DFT results

Crystal	Space group	Case	Method	Cell length a [Å]	Unit-cell parameter b [Å]	Unit-cell parameter c [Å]	Mean shortest interatomic distance from the doping site [Å]	Change in average atomic volume [%]
Ba2CaMoO6	C2/m, No. 12	substitutional S impurity at the O site (4-fold site), site fraction 1/18	DFT-r2SCAN	10.37	6.056	6.071	2.475	4.412